At the PBEsol level, cubic GaB3P4 (space group P-43m, No. 215) shows a bulk modulus of 139 GPa.
At the PBE+D3(BJ) level, ScTaSe2Te2 (space group P3m1) (+1% uniaxial strain along [11-20]) (remark: doubtful: the k-mesh, or the interpolation on it, may be too coarse) shows a density of states within about 0.2 eV of the Fermi level of 0.645 states/eV per atom.
According to PBEsol, gamma-stannous fluoride (space group P4_12_12, No. 92) has a lattice constant a of 5.050 Å, a lattice constant c of 8.181 Å, a density of 4.988 g/cm³ and a mean distance to the nearest neighbour of 2.127 Å. In the lab, SnF2 (monoclinic, C2/c) shows a density of 4.85 g/cm³.
According to r²SCAN, monoclinic In2GeSiO7 (space group Cm, No. 8) (+3% (001) biaxial strain) has a longest distance from O to its first shell of neighbours of 1.755 Å and a strain normal to the (001) plane of -3.190 %.
At the PBE level, orthorhombic Li2VNbO6 (space group Amm2, No. 38) (constrained to the Li2TaNbO6 lattice) (remark: doubtful) shows a hole mass (harmonic mean over directions) of 3.457 m_e.
At the r²SCAN level, rhombohedral NaAg4Sb2 (space group R-3m, No. 166) shows a formation energy of -0.12 eV per atom.
According to PBE+D3(BJ), rhombohedral ZnSnO3 (zinc metastannate) (space group R3c, No. 161) (+3% biaxial (0001) strain at constant perpendicular cell length) has an electron effective mass of 0.15 electron masses.
According to SCAN, cubic MnPtAgPb (space group F-43m, No. 216) has a density of states within about 0.4 eV of the Fermi level of 0.339 states/eV per atom, a spin polarisation near the Fermi level of -13.26 % and a largest spin moment on one atom of 4.196 μB.
At the HSE06 level, hexagonal HgS (mercury sulfide) (space group P6_3mc, No. 186) shows a calculated band gap of 0.37 eV. In experiments on HgS (red HgS, P3121), the band gap is 2.1 eV.
According to PBEsol, hexagonal ZnCuSi (space group P-62m, No. 189) (remark: without LO-TO splitting) has a highest zone-center phonon of 363 cm⁻¹.
According to PBEsol+D3(BJ)-ATM, zinc-blende beryllium sulfide (space group F-43m, No. 216) has a hole mass (harmonic mean over directions) of 0.448 m_e.
At the PBEsol level, trigonal Pb2SbAuTe5 (space group P3m1, No. 156) shows a volume of 29.7 Å³ per atom.